Simulation summary

Crystal	Symmetry	Method	E_f [eV/atom]
palladium dioxide	P3̄m1	r²SCAN+rVV10	-0.47
Y₆MoO₁₂	R3̄	r²SCAN	-3.56